Sr₄SeO₃ [Pm3̄m] by GGA-PBE => bulk modulus 62 GPa